{"formula": "stannite-type Cu2HgGeS4", "case": "-1% biaxial strain in the (100) plane", "xc": "HSE12+SOC", "calculated minimum direct band gap [eV]": 1.585, "strain energy per atom [meV/atom]": 1.040, "mean in-plane stress σ∥ (positive = tensile) [GPa]": -0.831, "measured": "unstrained Cu2HgGeS4 (high-temperature orthorhombic, Pmn21): band gap 1.6 eV"}
{"formula": "Bi2AlS4I", "sg": "No. 12", "case": "+2% biaxial strain in the (001) plane, other dimensions held", "xc": "hybrid DFT (HSE06)", "calculated minimum direct band gap [eV]": 2.125, "median energy of optical excitations [eV]": 4.681}
{"formula": "K2TaNbO6", "sg": "Cm", "xc": "TASK", "calculated minimum direct band gap [eV]": 3.293}
{"formula": "InGaAlN3", "sg": "No. 156", "xc": "WC", "calculated minimum direct band gap [eV]": 0.789}
{"formula": "Na2ZrTeO6", "sg": "No. 148", "xc": "HSEsol", "calculated minimum direct band gap [eV]": 4.447}
{"formula": "Mg3Cd2HgSe6", "sg": "P3m1", "xc": "ωB97X", "calculated minimum direct band gap [eV]": 5.819}
{"formula": "PbGe2Cl6", "sg": "No. 12", "case": "-2% uniaxial strain along [100]", "xc": "DFT (LDA)", "calculated minimum direct band gap [eV]": 2.516}
{"formula": "RaSb2O6", "sg": "No. 162", "xc": "r2SCANh", "calculated minimum direct band gap [eV]": 4.528}
{"formula": "Pb4GeS2Se3", "sg": "No. 166", "xc": "AM05+U", "calculated minimum direct band gap [eV]": 0.158}
{"formula": "In4GaYN6", "sg": "P3", "xc": "HSE06@PBE", "calculated minimum direct band gap [eV]": 1.585}
{"formula": "PbGe2Se3", "sg": "No. 11", "case": "on the lattice of PbSn2Se3", "xc": "hybrid DFT (HSE06)", "calculated minimum direct band gap [eV]": 0.661}
{"formula": "BeCd3TeS3", "sg": "No. 38", "case": "on the lattice of BeHg3TeS3", "xc": "hybrid DFT (HSE06)", "calculated minimum direct band gap [eV]": 1.986, "median energy of optical excitations [eV]": 6.582}